MoSeTe (P6̄m2) by rev-vdW-DF2 => lattice constant a 3.422 Å, lattice constant c 13.59 Å, density 7.289 g/cm³, mean distance to the nearest neighbour 2.642 Å, shortest distance from Mo to its first shell of neighbours 2.565 Å, longest distance from Mo to its first shell of neighbours 2.719 Å
Sc3Ta3Al2N2 (Amm2), +1% uniaxial strain along [100] by PBEsol => lattice constant a 8.699 Å, lattice constant b 3.215 Å, lattice constant c 10.99 Å, density 8.206 g/cm³, mean distance to the nearest neighbour 2.291 Å, shortest distance from N to its first shell of neighbours 2.144 Å
Mn₂Ag₂O₃ (P4₃2₁2) by PBE+U => lattice constant a 6.544 Å, lattice constant c 10.45 Å
KCaWNbO6 (F-43m), at 2.5 GPa by r2SCAN => lattice constant a 7.905 Å, density 6.076 g/cm³, mean distance to the nearest neighbour 2.127 Å, shortest distance from W to its first shell of neighbours 1.954 Å, longest distance from W to its first shell of neighbours 1.954 Å, change in volume -1.180 %
AlInCu₂Te₄ (I4̄), +1.2% uniaxial strain along [110] by PBEsol => lattice constant a 6.121 Å, lattice constant c 12.07 Å, density 5.726 g/cm³, mean distance to the nearest neighbour 2.595 Å, shortest distance from Te to its first shell of neighbours 2.549 Å, longest distance from Te to its first shell of neighbours 2.803 Å
LaYSc2O6 (P-3m1), -0.5% biaxial strain in the (0001) plane by r2SCAN => lattice constant a 3.647 Å, lattice constant c 12.38 Å, density 4.817 g/cm³, mean distance to the nearest neighbour 2.118 Å, shortest distance from Y to its first shell of neighbours 2.315 Å, longest distance from Y to its first shell of neighbours 2.315 Å
GeSi₂O₆ (C222), -1% uniaxial strain along [100] by PBE => lattice constant a 5.145 Å, lattice constant b 9.155 Å, lattice constant c 5.756 Å, density 2.753 g/cm³, mean distance to the nearest neighbour 1.646 Å, mean transverse strain 0.353 %
ilmenite-type magnesium metastannate by PBE => lattice constant a 5.329 Å, lattice constant c 14.29 Å, density 5.417 g/cm³, mean distance to the nearest neighbour 2.063 Å; vs experiment: a = 5.234 Å (rhombohedral)
stannic oxide (P3₂21), at 4 GPa by PBE => lattice constant a 5.035 Å, lattice constant c 6.143 Å, density 5.566 g/cm³, mean distance to the nearest neighbour 1.965 Å, shortest distance from O to its first shell of neighbours 1.965 Å, longest distance from O to its first shell of neighbours 1.982 Å; vs experiment: SnO2 (P42/mnm) at ambient pressure: density = 6.95 g/cm³ (298 K)
Mg2Mn2Ta2O9 (P-3c1) by PBE+U => lattice constant a 5.277 Å, lattice constant c 14.48 Å
Fe₁₁CrY (Imm2) by PBE => lattice constant a 4.672 Å, lattice constant b 8.363 Å, lattice constant c 8.490 Å
CsPbBr2I (P4/mmm) by PBEsol => lattice constant a 5.881 Å, lattice constant c 6.283 Å, density 4.790 g/cm³, mean distance to the nearest neighbour 3.224 Å, shortest distance from I to its first shell of neighbours 3.141 Å, longest distance from I to its first shell of neighbours 3.141 Å